{"formula": "rock-salt zirconium(III) nitride(001) surface", "case": "9.1 Å thick layer", "xc": "rVV10", "work function [eV]": 2.59, "experiment": "ZrN (Fm-3m): work function = 3.9 eV"}
{"formula": "Ge₂MoSi₄W₂(010) surface", "sg": "Imm2", "case": "9.8 Å thick layer", "xc": "PBE", "work function [eV]": 4.80}
{"formula": "MgSiTe₃", "sg": "R3m", "case": "2D form, 1L nanosheet", "xc": "rev-vdW-DF2", "remark": "doubtful", "work function [eV]": 4.84}
{"formula": "GeSiW(001) surface", "sg": "C2/m", "case": "12.1 Å thick layer", "xc": "PBE", "work function [eV]": 4.71}